Calculated properties

CeAuZn (space group Pnma) / DFT (r2SCAN) / worst-axis ρ0λ 24.4 ×10⁻¹⁶ Ω m²
CH3O4PZn (space group R-3) / r2SCAN+rVV10 / average Bader charge of Zn 1.44 e / average Bader charge of H 0.26 e / average Bader charge of C -0.15 e / average Bader charge of P 3.63 e / average Bader charge of O -1.43 e